First-principles data

compound, case, theory, remark, "ΔE_B(Ga 1s, initial state) with respect to the pristine-film Ga average [eV]", "ΔE_B(Ga 1s, initial state) with respect to the same site in the defect-free cell [eV]"
a-InGaZnO4 (cooling rate 3 K/ps), "Ga atom (bonded to 4 O; 2.89 Å from the defect) at an O vacancy holding one H (charge -1; as H on metal; the missing O was bonded to 3 In; nearest metals In at 1.6 Å, In at 2.1 Å, In at 2.2 Å, Ga at 2.9 Å and Ga at 3.5 Å)", r²SCAN, "not checked against measurements; a learned potential made the glass; metals trap two of the electrons, and in HSE06 such forms are almost never as stable as charge +1; without the cell's charged background, about 0.2 eV higher per unit of positive charge; with the core hole its sign may differ", -0.01, -0.01
Ga2O3 (amorphous), "Ga atom (bonded to 4 O; 3.66 Å from the defect) at interstitial H (charge -1; as a hydroxyl; nearest metals Ga at 2.4 Å, Ga at 2.7 Å, Ga at 3.6 Å, Ga at 3.7 Å and Ga at 3.7 Å)", r²SCAN, "not checked against measurements; a learned potential made the glass; metals trap two of the electrons, and in HSE06 such forms are almost never as stable as charge +1; without the cell's charged background, about 0.2 eV higher per unit of positive charge; with the core hole its sign may differ", 0.10, 0.04
amorphous oxide with a metal composition of In:Ga:Zn = 4:2:3, "Ga atom (bonded to 4 O; 3.92 Å from the defect) at an O vacancy holding two H (charge +2; as one H on metal and a hydroxyl; the missing O was bonded to 3 In and 1 Zn; nearest metals In at 2.0 Å, Zn at 2.1 Å, In at 2.3 Å, In at 2.7 Å and Ga at 3.1 Å)", r²SCAN, "not checked against measurements; a learned potential made the glass; without the cell's charged background, about 0.2 eV higher per unit of positive charge; with the core hole its sign may differ", 0.21, -0.05
amorphous In-Ga-Zn oxide (In:Ga:Zn = 1:3:2), "Ga atom (bonded to 4 O; 3.27 Å from the defect) at interstitial H (charge +1; as a hydroxyl; nearest metals Zn at 2.4 Å, Zn at 2.5 Å, In at 2.6 Å, Zn at 2.7 Å and Zn at 3.0 Å)", r²SCAN, "not checked against measurements; a learned potential made the glass; without the cell's charged background, about 0.2 eV higher per unit of positive charge; with the core hole its sign may differ", -0.01, -0.10
amorphous In-Ga mixed oxide with a molar In-to-Ga ratio of 1:1, "Ga atom (bonded to 4 O; 2.80 Å from the defect) at interstitial H (charge +1; as a hydroxyl; nearest metals In at 2.7 Å, Ga at 2.7 Å, In at 2.7 Å, Ga at 2.8 Å and In at 2.9 Å)", r²SCAN, "not checked against measurements; a learned potential made the glass; includes a lasting rearrangement of the glass; without the cell's charged background, about 0.2 eV higher per unit of positive charge; with the core hole its sign may differ", 0.35, 0.15